Simulation summary

formula, space group, system, functional, surface energy [J/m²]
Fe2Ir3 intermetallic, I4/mmm, (103) slab, DFT-r2SCAN, 2.58
Y3Au intermetallic, Pnma, (301) slab, DFT-r2SCAN, 1.10
Co2Al, P4/mmm, (102) surface, DFT-r2SCAN, 2.43
ReRh2Pt2 intermetallic, C2/m, (10-1) slab, DFT-r2SCAN, 2.58